Calculated properties

DFT-PBE gives HfSi (Cmcm, No. 63) a density of states N(E) averaged over approximately E_F ± 0.4 eV of 0.499 states/eV per atom and a ΔE relative to Pnma of 362.0 meV per atom.
DFT (LDA) gives ordered Ge₀.₇₅Si₁.₂₅C (Pm, No. 6) a density of states N(E) averaged over approximately E_F ± 0.4 eV of 0.172 states/eV per atom.